Relaxed structures from a DFT study of O on S's site in free-standing monolayer MoSSe (Janus 2H)

They can include metastable forms and reference structures, such as a clean host or a free molecule. Learned potentials proposed many of the starting structures, and made any amorphous part.

A slab (Mo36OS35Se36, charge -1, net moment 1 μB), relaxed in HSE06:
108
Lattice="19.289 0 0 -9.6445 16.7047 0 0 0 19" pbc="T T F"
Se -0.001 1.856 7.792
Se 3.213 1.867 7.956
Se 6.429 1.859 7.998
Se 9.644 1.858 8.009
Se 12.86 1.859 7.997
Se 16.075 1.866 7.952
Se -1.617 4.634 7.953
Se 1.617 4.634 7.955
Se 4.83 4.645 7.99
Se 8.04 4.641 8.012
Se 11.25 4.641 8.012
Se 14.46 4.644 7.992
Se -3.217 7.421 7.997
Se 0 7.428 7.981
Se 3.217 7.422 7.996
Se 6.432 7.425 8.011
Se 9.644 7.424 8.017
Se 12.857 7.425 8.012
Se -4.825 10.207 8.009
Se -1.609 10.208 8.003
Se 1.608 10.209 8.002
Se 4.824 10.207 8.009
Se 8.037 10.205 8.011
Se 11.252 10.205 8.012
Se -6.433 12.991 7.998
Se -3.216 12.991 8.003
Se -0.001 12.992 8.004
Se 3.215 12.991 8.002
Se 6.433 12.991 7.996
Se 9.644 12.983 7.991
Se -8.048 15.773 7.955
Se -4.82 15.775 7.982
Se -1.607 15.777 8.003
Se 1.606 15.778 8.002
Se 4.819 15.774 7.981
Se 8.047 15.77 7.954
Mo 3.195 0.011 9.636
Mo 16.092 0.011 9.637
Mo -0.001 0.084 9.58
Mo -1.537 2.743 9.576
Mo 1.532 2.741 9.582
Mo -0.002 5.547 9.637
Mo 6.42 0.002 9.675
Mo 9.644 0.001 9.685
Mo 12.869 0.002 9.672
Mo 4.804 2.789 9.663
Mo 8.032 2.783 9.686
Mo 11.258 2.783 9.688
Mo 14.487 2.785 9.662
Mo 16.083 5.549 9.663
Mo 3.21 5.552 9.66
Mo 6.426 5.565 9.687
Mo 9.645 5.566 9.696
Mo 12.863 5.565 9.686
Mo -4.819 8.347 9.687
Mo -1.605 8.342 9.673
Mo 1.606 8.344 9.674
Mo 4.818 8.347 9.687
Mo 8.036 8.352 9.694
Mo 11.253 8.352 9.696
Mo -6.432 11.141 9.686
Mo -3.216 11.135 9.686
Mo 0 11.134 9.682
Mo 3.215 11.136 9.683
Mo 6.432 11.142 9.687
Mo 9.644 11.14 9.687
Mo -4.829 13.928 9.675
Mo -1.61 13.921 9.682
Mo 1.609 13.921 9.683
Mo 4.83 13.926 9.673
Mo 8.048 13.933 9.66
Mo 11.238 13.935 9.664
O -0.004 1.856 10.602
S 3.139 1.863 11.141
S 16.152 1.863 11.141
S -1.575 4.568 11.141
S 1.577 4.573 11.139
S -8.082 15.84 11.141
S 8.081 15.836 11.14
S 6.406 1.858 11.188
S 9.643 1.856 11.199
S 12.885 1.855 11.186
S 4.803 4.631 11.186
S 8.031 4.635 11.204
S 11.259 4.637 11.203
S 14.484 4.629 11.185
S -3.201 7.402 11.187
S -0.001 7.392 11.172
S 3.203 7.401 11.187
S 6.424 7.421 11.203
S 9.643 7.424 11.208
S 12.866 7.419 11.203
S -4.823 10.208 11.199
S -1.606 10.197 11.192
S 1.607 10.2 11.192
S 4.82 10.209 11.198
S 8.037 10.214 11.203
S 11.253 10.216 11.203
S -6.443 13.012 11.187
S -3.222 12.999 11.192
S -0.001 12.993 11.195
S 3.223 12.997 11.191
S 6.444 13.014 11.187
S 9.641 13.013 11.186
S -4.853 15.794 11.173
S -1.616 15.779 11.192
S 1.617 15.781 11.192
S 4.849 15.792 11.172
